When ScB$_{2}$Sb$_{3}$ (space group P-6m2) is calculated with PBE+D3(BJ), the density of states within about 0.4 eV of the Fermi energy is 0.495 states/eV per atom. When Ga2AlP3 (space group Cc) (+2.25% uniaxial strain along [001], other dimensions held) is calculated with GGA-PBEsol, the ΔE vs. the undeformed cell is 4.830 meV atom⁻¹ and the uniaxial stress (tension positive) is 3.495 GPa. When Bi$_{2}$FeAlO$_{6}$ (space group R3) is calculated with MACE-MPA-0 (machine-learned potential), the elastic tensor component C$_{44}$ is 41.18 GPa, the ν$_{H}$ is 0.299, the v$_{L}$ (polycrystal) is 4.591 km s⁻¹, the shear sound speed (polycrystalline) is 2.456 km s⁻¹ and the Debye temperature from elastic constants is 353.3 K. When Ga$_{4}$SbP$_{3}$As$_{2}$ (space group Cm) is calculated with HSE06@PBE, the computed band gap E$_{g}$ is 0.58 eV. We ran GGA-PBEsol on Pb$_{2}$Hg$_{2}$Se$_{3}$Te (space group Pm) (remark: doubtful) and found that its hole effective mass m$_{h}$* harmonically averaged over directions is 0.208 m_e. When Pb$_{2}$HfSnO$_{6}$ (space group P4/mmm) is calculated with GGA-PBE, the computed band gap E$_{g}$ is 2.11 eV. We ran GGA-PBEsol on Fe$_{3}$Co$_{4}$Ni$_{2}$Si$_{3}$ (space group P-3m1) (remark: doubtful: it includes the strain energy of another functional's geometry) and found that its enthalpy of formation is -0.38 eV atom⁻¹. We ran r²SCAN on a 2D sheet of CoCl$_{2}$ (uniaxial strain of +4% parallel to the shortest primitive vector) and found that its magnetic moment per atom is 1.00 μB per atom. When ScIn$_{2}$GaO$_{6}$ (space group P-6m2) is calculated with r²SCAN, the elastic tensor component C$_{33}$ is 277.2 GPa, the elastic tensor component C$_{44}$ is 82.33 GPa, the ν$_{H}$ is 0.327, the v$_{L}$ (polycrystal) is 6.801 km s⁻¹, the shear sound speed (polycrystalline) is 3.452 km s⁻¹ and the Debye temperature from elastic constants is 501.0 K. We ran GGA-PBE on Fe$_{3}$P$_{2}$O$_{10}$ (space group C2/m) (uniaxially strained by +2% along [100], zero transverse strain) and found that its magnetic moment per atom is 0.79 μB per atom. When LaCu2InO4 (space group C2/m) (+2% biaxial strain in the (001) plane) is calculated with r²SCAN, the lowest zone-center optical phonon frequency (negative if imaginary) is 70.69 cm-1. We ran optB88-vdW on ReB$_{4}$ (space group Immm) and found that its density of states within about 0.2 eV of the Fermi energy is 0.209 states/eV per atom.